Simulation summary

Hf15Te10Br2 (Cm), two solute atoms near each other
functional: DFT-r2SCAN
lattice parameter a: 15.14 angstrom
b: 11.18 angstrom
lattice parameter c: 10.67 angstrom
shortest Br···Br pair distance d_min: 3.657 angstrom